Computed values

- Al3As2Sb [P3m1, #156]: r²SCAN+D3(BJ) harmonic average of the effective mass of holes over crystal directions 0.256 m_e
- SiSn [P-6m2], +1% biaxial strain in the (0001) plane: DFT-PBEsol (remark: without LO-TO splitting) highest phonon wavenumber at q = 0 (without LO–TO splitting) 431 cm-1
- TaMoRu3Ag3 [P-6m2]: PET-OMAD-S (machine-learned potential) atomic volume 15.0 A^3/atom
- BaCuGe [P63/mmc, #194]: PET-MAD-S 1.6 (machine-learned potential) lowest zone-center optical phonon frequency (negative if imaginary) 66.03 cm-1
- PtIn [R-3m, #166]: DFT-r2SCAN (remark: doubtful: the cells may differ in a second way, such as a distortion that only some of them made, so their differences needn't come from the stated change) maximum phonon frequency at Γ (simulation cell) 146.6 cm-1
- Ti2NbSi2 [P4/mbm, #127]: DFT-r2SCAN a-axis lattice constant 6.701 Å, lattice parameter c 3.416 Å, calculated density 5.300 g/cm³, mean distance to the closest neighbouring atom 2.506 Å
- ordered Cd0.75Hg0.25S0.75Te0.25 [Pc, #7]: PET-OMat-S (machine-learned potential) VRH shear modulus G 15.56 GPa, modulus of elasticity (Hill average) 42.00 GPa, maximum phonon frequency at Γ (simulation cell) 267.6 cm-1, ΔE_mix vs. Pmn21 Hg4S3Te and Pmn21 Cd4S3Te 1.915 meV/atom, VRH Poisson's ratio 0.350, isotropic aggregate VP 3.492 km/s
- In3GaSe4 [R3m], +3% biaxial strain in the (0001) plane: GW (G0W0@r²SCAN) theoretical lowest direct bandgap 0.562 eV
- ordered Sc0.2Ga0.8N [I-4m2, #119]: DFT-HSE06 (remark: doubtful: it includes the strain energy of another functional's geometry) formation energy from the elements -0.75 eV atom⁻¹
- Hf2TiTe6 [P-3m1, #164], (0001) in-plane biaxial strain of -1%: HSE06+D3(BJ) theoretical band gap 0.00 eV
- Sc3RuAg2 [P4/mmm, #123], uniaxial strain ∥ [001]: -1%: DFT-PBEsol theoretical band gap 0.00 eV
- ordered Hg0.6Zn0.4Se [R3m, #160]: DFT-PBEsol formation energy from the elements -0.36 eV atom⁻¹
- ordered Hg0.25Zn0.25Cd0.5S0.25Se0.75 [Cm, #8]: SevenNet-0 (machine-learned potential) B0 47 GPa
- Sr2NbO4 [I4/mmm, #139], fixed Ba2NbO4 cell: DFT-PBEsol (remark: without LO-TO splitting) highest phonon wavenumber at q = 0 (without LO–TO splitting) 541 cm-1
- K3TlIn2I6 [Cm, #8]: DFT-r2SCAN formation energy from the elements -1.24 eV atom⁻¹
- KAlSbH [R3m], -1% biaxial strain in the (0001) plane: DFT-r2SCAN lowest zone-center optical phonon frequency (negative if imaginary) 87.69 cm-1, average electronic part of the relative permittivity 6.042, direction-averaged n(0) 2.458, birefringence Δn (ne − no) -0.607